* Ta₄GeC₃ (space group P-43m, #215), fixed Ti₄GeC₃ cell: PET-OMAD-S (machine-learned potential) Hill-averaged shear modulus GH 20.69 GPa, Hill Young's modulus EH 60.29 GPa, elastic stiffness c11 318.8 GPa, elastic stiffness c12 193.7 GPa, elastic stiffness c44 7.64 GPa, VRH Poisson's ratio 0.457
* Mg5Zn2O7 (space group C2/m): rigid-ion Morse (force field) Hill-averaged shear modulus GH 104.0 GPa, Hill Young's modulus EH 260.1 GPa, VRH Poisson's ratio 0.251, longitudinal wave velocity of the polycrystalline aggregate 8.242 km/s, polycrystalline transverse sound velocity 4.754 km/s, elastic Debye temperature θD 744.9 K